With r2SCAN on r2SCAN+rVV10 geometries, we obtain for an N atom (in C6H17N2Si; bonded to 2 C and Si, and to Si of the surface; N-C 1.50 Å, N-Si 2.06 Å, N-surface Si 1.81 Å) of reacted SiMe2(NMe2)2 (split into C6H17N2Si (on N and Si) and H (on N)) on clean β-Si3N4(0001) surface (θ = 0.67 nm⁻²) (remark: the surface is metastable, as it has a lower form; other products may be lower) a Bader charge of N (ground state) of -1.58 e, a Bader charge of N (with the core hole, counting its charge) of -1.36 e and an adsorbate's gain of Bader electrons with the core hole (which overstates the charge transfer) of 0.23. Calculations on N on O's site next to Si on La's site in hexagonal La2O3 (P-3m1) (charge -2, on the O site with 6 La at 2.73 Å, atom: N with 1 Si at 1.81 Å and 5 La at 2.55 to 2.90 Å, part of the defect) with r²SCAN yield a Bader charge of N (ground state) of -2.01 e. Calculations on an N atom (in C4H12N2Sb; bonded to 2 C and Sb; one of 2 alike) of the adsorbed product of the step O-H* + Sb(NMe2)3 → O-Sb(NMe2)2* + HNMe2 on α-cristobalite SiO2(101) with 4.9 single silanols per nm² (coverage 0.61 per nm²) with r2SCAN on r2SCAN+rVV10 geometries (remark: the product may have lower forms) yield a Bader charge of N (ground state) of -1.32 e and a range of the initial-state N 1s shifts over the like atoms (highest less lowest) of 0.21 eV.